Ca,O-codoped wurtzite Al0.75Sc0.25N with 4.17% of the cation sites occupied by Ca and 4.17% of the anion sites by O, no applied stress, one SQS realization with cell contents Al34Sc12Ca2N46O2 by r²SCAN => open-circuit LA velocity along c, vL^D 9.15 km/s
Hf,C-codoped wurtzite AlN with 2.08% of the cation sites occupied by Hf and 2.08% of the anion sites by C, no applied stress, one SQS realization with cell contents Al47HfCN47 by r²SCAN => open-circuit LA velocity along c, vL^D 10.72 km/s
wurtzite GaN doped with 4.17% Er on the cation sites, no applied stress, one SQS realization with cell contents Ga46Er2N48 by LDA (remark: not checked against measurements) => open-circuit LA velocity along c, vL^D 7.69 km/s
wurtzite GaN with Si on 6.25% of the cation sites and compensating vacancies on 2.08% of the cation sites, stress-free, one quasi-random Ga44Si3N48 cell by GGA-PBEsol (remark: not checked against measurements) => open-circuit LA velocity along c, vL^D 8.01 km/s
oxygen-deficient wurtzite ZnO (4.17% of O sites vacant, no charge compensation), Zn48O46 supercell, cell shape and volume relaxed to zero stress by HSE06 (remark: not checked against measurements) => open-circuit LA velocity along c, vL^D 6.10 km/s
wurtzite-structure ZnO containing 4.17 at.% lithium and 4.17 at.% indium relative to total cations, no applied stress, one SQS realization with cell contents Zn44Li2In2O48 by r²SCAN (remark: not checked against measurements) => open-circuit LA velocity along c, vL^D 6.28 km/s
wurtzite-structure AlN containing 16.7 at.% calcium and 16.7 at.% titanium relative to total cations, (0001)-oriented film at -2% biaxial strain, single Al32Ca8Ti8N48 special quasirandom structure by r²SCAN (remark: not checked against measurements) => open-circuit LA velocity along c, vL^D 9.28 km/s
wurtzite Al0.67Sc0.33N doped with 50% Ga on the cation sites, no applied stress, one SQS realization with cell contents Ga24Sc16Al8N48 by r²SCAN => open-circuit LA velocity along c, vL^D 7.48 km/s
wurtzite GaN with Be on 16.7% of the cation sites and Zr on 16.7% of the cation sites, stress-free, one quasi-random Ga32Be8Zr8N48 cell by GGA-PBEsol (remark: not checked against measurements) => open-circuit LA velocity along c, vL^D 7.21 km/s
wurtzite GaN with In on 16.7% of the cation sites, (0001) film at -2% biaxial strain, one quasi-random Ga40In8N48 cell by GGA-PBEsol (remark: not checked against measurements) => open-circuit LA velocity along c, vL^D 7.72 km/s
wurtzite-structure AlN containing 25 at.% magnesium and 12.5 at.% tantalum relative to total cations, (0001)-oriented film at -2% biaxial strain, single Al30Mg12Ta6N48 special quasirandom structure by GGA-PBEsol (remark: not checked against measurements) => open-circuit LA velocity along c, vL^D 8.05 km/s
wurtzite GaN doped with 16.7% Yb on the cation sites, no applied stress, one SQS realization with cell contents Ga40Yb8N48 by HSE06 (remark: not checked against measurements) => open-circuit LA velocity along c, vL^D 6.68 km/s
wurtzite Al0.75Sc0.25N doped with 8.33% Ga on the cation sites, (0001)-oriented film at -1% biaxial strain, single Al32Sc12Ga4N48 special quasirandom structure by LDA (remark: not checked against measurements) => open-circuit LA velocity along c, vL^D 9.06 km/s
wurtzite-structure AlN containing 16.7 at.% calcium and 16.7 at.% hafnium relative to total cations, (0001)-oriented film at -2% biaxial strain, single Al32Ca8Hf8N48 special quasirandom structure by r²SCAN+rVV10 (remark: not checked against measurements) => open-circuit LA velocity along c, vL^D 7.67 km/s
wurtzite AlN with La on 8.33% of the cation sites, (0001) film at +3% biaxial strain, one quasi-random Al44La4N48 cell by LDA (remark: not checked against measurements) => open-circuit LA velocity along c, vL^D 9.03 km/s
wurtzite AlN with Lu on 16.7% of the cation sites, (0001) film at +1% biaxial strain, one quasi-random Al40Lu8N48 cell by GGA-PBEsol (remark: not checked against measurements) => open-circuit LA velocity along c, vL^D 7.79 km/s